formula	symmetry	system	functional	remark	result
AgGaZn (110) surface	I4mm	12.2 Å film	PBEsol	-	computed band gap 0.00 eV
As2Fe3P2RuY2	C2	-	HSE06	-	computed band gap 0.00 eV
Au6MgNi	P4/mmm	point defect Ag_Ni, 1 in 4	PBEsol	-	substitution energy -0.54 eV
Fe4Pd5 (100) surface	I4/mmm	8.0 Å film	r2SCAN	-	density of states within about 0.2 eV of the Fermi level 0.804 states/eV per atom; spin polarisation near the Fermi level -72.87 %; largest spin moment on one atom 3.333 μB
tin sesquioxide	R-3	-	r2SCANh	-	computed band gap 3.21 eV
As2Ga3P (110) surface	Cmc21	11.6 Å film	HSE06	-	computed band gap 1.93 eV
RuPd7	Fm-3m	Mn substituting for Ru, 1 in 4	LDA	doubtful: the run may have ended in a false, metastable or unconverged electronic or spin state	density of states within about 0.4 eV of the Fermi level 1.676 states/eV per atom; net spin moment of the cell 0.001 μB; largest spin moment on one atom 0.001 μB
AuBa2Ca	P4/mmm	point defect Cu_Au, 1 in 8	r2SCAN+SOC	-	substitution energy 1.76 eV